{"compound": "AlLa", "space_group": "Pm-3m", "method": "WC", "electronic density of states near the Fermi level (within about 0.2 eV) [states/eV per atom]": 0.435, "average Fermi velocity [10⁵ m/s]": 4.278}
{"compound": "alpha-scandium", "system": "at 6 GPa", "method": "r2SCAN meta-GGA", "electronic density of states near the Fermi level (within about 0.2 eV) [states/eV per atom]": 1.731, "average Fermi velocity [10⁵ m/s]": 2.680}
{"compound": "AlGa2NSb2", "space_group": "I-4m2, no. 119", "system": "-1% biaxial strain in the (110) plane", "method": "GGA-PBE", "electronic density of states near the Fermi level (within about 0.2 eV) [states/eV per atom]": 0.317, "strain energy [meV/atom]": 1.072, "average of the two in-plane principal stresses (tension taken as positive) [GPa]": -0.775}
{"compound": "L12 FePt3", "space_group": "Pm-3m, no. 221", "lab value": "ordered moment = 3.3 μB (for Fe)", "method": "rev-vdW-DF2", "electronic density of states near the Fermi level (within about 0.2 eV) [states/eV per atom]": 1.200, "average Fermi velocity [10⁵ m/s]": 3.036, "spin polarisation near the Fermi level [%]": -38.20, "highest spin magnetic moment among all atomic sites [μB]": 3.189}